{"compound": "WNb4", "space_group": "#12", "system": "same cell size and shape as WMo4", "method": "PBEsol", "computed bandgap [eV]": 0.0}
{"compound": "HgMgSeTe", "space_group": "#31", "method": "r²SCAN", "theoretical density [g cm⁻³]": 5.824, "average nearest-neighbour interatomic distance [angstrom]": 2.673, "unit-cell parameter a [angstrom]": 4.447, "unit cell dimension b [angstrom]": 8.857, "unit-cell edge length c [angstrom]": 6.248, "average distance from the Mg site to its 4 nearest neighbors [angstrom]": 2.650}
{"compound": "ZrFeSb", "space_group": "#186", "method": "SevenNet-0 (machine-learned potential)", "incompressibility [GPa]": 121}
{"compound": "TaNiGa", "space_group": "#189", "system": "(0001) biaxial strain, ε = +1%", "method": "PBEsol", "volume [Å³/atom]": 14}
{"compound": "LiMgCu12Al2", "space_group": "#44", "system": "(010) biaxial strain, ε = -1.6%", "method": "PET-OMat-S (machine-learned potential)", "volume [Å³/atom]": 12}
{"compound": "Zn3Se2Te", "space_group": "#119", "method": "PBEsol", "computed bandgap [eV]": 1.0}
{"compound": "Fr2SnH6", "space_group": "#164", "method": "SCAN", "hole effective mass (harmonic mean over directions) [m_e]": 1.244}
{"compound": "Cr2Mn3Al", "space_group": "P4/mmm", "system": "+0.75% biaxial strain in the (100) plane", "method": "PBEsol", "volume [Å³/atom]": 11}
{"compound": "SnCd2STe2", "space_group": "#12", "method": "PBEsol", "formation energy [eV atom⁻¹]": -0.3}
{"compound": "In4Al3Sb2As5", "space_group": "R3m", "system": "-2.4% biaxial strain in the (10-10) plane", "method": "PBEsol", "volume [Å³/atom]": 27}
{"compound": "Zr2NbS3Te3", "space_group": "#156", "method": "rev-vdW-DF2", "volume [Å³/atom]": 25}
{"compound": "BaSc2B2O7", "space_group": "#63", "method": "SevenNet-l3i5 (machine-learned potential)", "volume [Å³/atom]": 14}
{"compound": "NaLiGe2Cl6", "space_group": "#146", "method": "PBEsol", "formation energy [eV atom⁻¹]": -1.2}
{"compound": "CsAlS2", "space_group": "#15", "method": "AM05", "hole effective mass (harmonic mean over directions) [m_e]": 1.976}
{"compound": "AgBGe4N4", "space_group": "#215", "method": "rMGGAC", "CBM effective mass [m_e]": 0.50}
{"compound": "ZrNi3Ge2", "space_group": "P63/mmc", "system": "on the lattice of TiNi3Ge2", "method": "LDA", "DOS within ~0.4 eV of EF [states/eV per atom]": 0.561}
{"compound": "CO2", "space_group": "P42/mnm", "system": "at 4 GPa", "method": "PBEsol+D3", "remark": "doubtful", "hole effective mass (harmonic mean over directions) [m_e]": 2.198}
{"compound": "C10H12P2O4", "space_group": "#2", "method": "LDA", "remark": "doubtful: it includes the strain energy of another functional's geometry", "formation energy [eV atom⁻¹]": -0.3}
{"compound": "NbRu5Al4", "space_group": "#123", "system": "under 6 GPa", "method": "MS-B86bl", "computed bandgap [eV]": 0.0}
{"compound": "YScAu2Sn2", "space_group": "#156", "method": "r²SCAN", "formation energy [eV atom⁻¹]": -0.8}
{"compound": "Pt4NiCu5", "space_group": "#12", "method": "SevenNet-l3i5 (machine-learned potential)", "incompressibility [GPa]": 173}
{"compound": "CrMn2Br6", "space_group": "C2/m", "method": "LDA", "maximum local spin moment [μ_B]": 4.593}
{"compound": "CuAuAl2Se4", "space_group": "#82", "system": "under 1 GPa", "method": "HSE06", "computed min. direct gap [eV]": 1.834}
{"compound": "SiGe4", "space_group": "R-3m", "system": "+1% biaxial strain in the (11-20) plane", "method": "r²SCAN", "computed bandgap [eV]": 0.4, "experiment": "unstrained Ge0.8Si0.2 (alloy, Fd-3m): band gap 0.86 eV (single crystal)"}